Calculated properties

r²SCAN+D3(BJ) predicts that a neutral vanadium-on-titanium antisite in VTiTaO6 [P42nm, tetragonal] (36-atom cell, chemical potentials of the pure elements) has a ΔEf of 2.23 eV.
r2SCAN predicts that a neutral arsenic-site vacancy (V_As) (site 4 of 5) in B6As5Sb [Pm, monoclinic] (48-atom cell, chemical potentials of the pure elements) has a ΔEf of 5.79 eV.
r2SCAN predicts that a neutral Sn-on-Ga antisite in La5Ga2Sn [I4/mcm] (32-atom cell, from the pure elements) has a ΔEf of -0.64 eV.
PBEsol gives a neutral Ga vacancy in Nb4NiGa [P4/mcc] (24-atom cell, from the pure elements) a ΔEf of 3.16 eV.
rev-vdW-DF2 predicts that a neutral vanadium-on-molybdenum antisite in MoVS2Se2 [P-6m2, hexagonal] (24-atom cell, chemical potentials of the pure elements) has a ΔEf of 0.14 eV.
HSE06 predicts that a neutral rhodium-site vacancy (V_Rh) in TiRh2Al [I4/mmm, tetragonal] (32-atom cell, chemical potentials of the pure elements) (remark: doubtful: it includes the strain energy of another functional's geometry) has a ΔEf of 2.93 eV.
PBEsol gives a neutral calcium-on-platinum antisite (Ca_Pt) in Ca2PtNiN [P4/mmm, tetragonal] (30-atom cell, chemical potentials of the pure elements) a ΔEf of 2.02 eV.
BLYP gives a neutral copper-site vacancy (V_Cu) in Hf4CuZn [P4/mcc, tetragonal] (24-atom cell, chemical potentials of the pure elements) (remark: doubtful: it includes the strain energy of another functional's geometry) a ΔEf of 0.98 eV.
LDA gives a neutral phosphorus-site vacancy (V_P) in InGaAl2P4 [I-4, tetragonal] (32-atom cell, chemical potentials of the pure elements) (remark: doubtful: it includes the strain energy of another functional's geometry) a ΔEf of 3.54 eV.
BEEF-vdW predicts that a neutral scandium-site vacancy (V_Sc) (next to 6 Se) in ScSbSe2Te [P1, triclinic] (30-atom cell, chemical potentials of the pure elements) (remark: doubtful: it includes the strain energy of another functional's geometry) has a ΔEf of 4.95 eV.
HSE06 gives a neutral In vacancy in Ti3Rh2In3 [P-62m] (24-atom cell, from the pure elements) (remark: doubtful: it includes the strain energy of another functional's geometry) a ΔEf of 2.29 eV.
r²SCAN+D3(BJ) predicts that a neutral cadmium-site vacancy (V_Cd) (site 2 of 3) in ordered Cd0.75Hg0.25Te [P3m1, trigonal] (32-atom cell, chemical potentials of the pure elements) has a ΔEf of 2.65 eV.
SevenNet-l3i5 (machine-learned potential) gives a neutral Au vacancy (next to 2 Au and 10 Cu) in Au5Cu7 [C2/m] (36-atom cell, Au-rich) a ΔEf of 1.12 eV.
r²SCAN+rVV10 predicts that a neutral Pd-on-Al antisite in BaPd2Al [R-3m] (52-atom cell, from the pure elements) (remark: doubtful: it includes the strain energy of another functional's geometry) has a ΔEf of 0.95 eV.
HSE06 predicts that a neutral boron-site vacancy (V_B) in BaRh2B2 [I4/mmm, tetragonal] (25-atom cell, chemical potentials of the pure elements) (remark: doubtful: it includes the strain energy of another functional's geometry) has a ΔEf of 1.74 eV.
PBEsol predicts that a neutral magnesium-site vacancy (V_Mg) (site 2 of 2) in Mg2CdZn2Se5 [P1, triclinic] (30-atom cell, chemical potentials of the pure elements) has a ΔEf of 4.87 eV.